Computed values

Formula; Symmetry; System; Functional; Remark; Result
carbon on the oxygen site with added hydrogen near the interface of a-HfO₂ on a-InGa₃Zn₂O₈; -; 6.8 Å into the a-InGa₃Zn₂O₈ from interface 2; r2SCAN; "one site in one model; includes a wider rearrangement of the stack; an unsure charge correction; its depth differs with its charge; not checked against measurements"; binding energy (positive if bound) relative to a free H atom (charge +4 before and after) 2.39 eV
Ru(tmm)(CO)3 adsorbed on Ru(10-15) precovered with 11.8 H per nm²; -; 1.69 nm² cell, tmm: trimethylenemethane; rev-vdW-DF2; "this method missed its lab check on clean surfaces; a ligand is bound by another atom than usual"; adsorption energy (negative if bound) -3.48 eV
intermediate species in the gas-phase formation of BCl₂GeH₂Cl from BCl₃ and GeH₂ via insertion; -; S = 0, old bonds retained and new bonds formed, not on the reaction path; PW6B95-D3(BJ)//ωB97X-D3(BJ); not checked against measurements; enthalpy at 298 K relative to the separated reactants -80.8 kJ/mol
N1 W1; Pm3̄m; sulfur trapped by the nitrogen vacancy, S with 4 W and 8 N neighbors; r2SCAN+rVV10 on rescaled r2SCAN geometries; "not checked against measurements; the lowest interstitial has a host atom off its site, which may take a high barrier to reach; in the undisturbed crystal it would dissolve less, bind to vacancies more strongly and perhaps move faster"; "binding energy of interstitial S to the vacancy (positive if they attract, without zero-point energy) 3.37 eV; binding energy of interstitial S to the vacancy (positive if they attract, with zero-point energy from r2SCAN) 3.37 eV"